First-principles data

## Ga₅AlSb₄As₂ (space group P3m1, no. 156)
HSE12+SOC results
average volume per atom: 27 Å^3/atom

## Y₃Au₂Ga (space group P4/mmm, no. 123)
r²SCAN results
unit-cell parameter a: 3.571 angstrom
cell parameter along the c axis: 10.81 angstrom
ρ: 8.798 g/cm³
average nearest-neighbour interatomic distance: 3.091 angstrom